Compound & Symmetry & Functional & V/N [A^3/atom] \\
\hline
PbAl₂ & P3̄m1 & PBE & 22.9 \\
BiSb & R3m & PBE & 34.4 \\